First-principles data

According to r2SCAN, a N substitutional on O (next to 1 Ge) in U$_{2}$SiGeO$_{8}$ (I$\bar{4}$) (dopant: N, 12.5%) has a net spin magnetisation per cell of 3 Bohr magnetons and a largest on-site spin moment of 1.776 Bohr magnetons.

At the HSE06 level, In substituting for Cd (site 1 of 3) in Mg2Cd3ZnS6 (P3m1) (1 in 12) (remark: doubtful) shows a net spin magnetisation per cell of 0.011 Bohr magnetons and a largest on-site spin moment of 0.008 Bohr magnetons.

At the r²SCAN+rVV10 level, N substituting for S in MoSTe (P63mc) (1 in 8) (remark: doubtful: the moment doesn't fit the electron count, so bands are partly filled on this k-mesh) shows a net spin magnetisation per cell of 0.556 Bohr magnetons and a largest on-site spin moment of 0.137 Bohr magnetons.

According to vdW-DF-cx, a Ge substitutional on P in nickel phosphorus triselenide (C2/m) (1/6 substitution) (remark: not the ground state; doubtful: the moment doesn't fit the electron count, so bands are partly filled on this k-mesh) has a net spin magnetisation per cell of 8.235 Bohr magnetons and a largest on-site spin moment of 0.894 Bohr magnetons.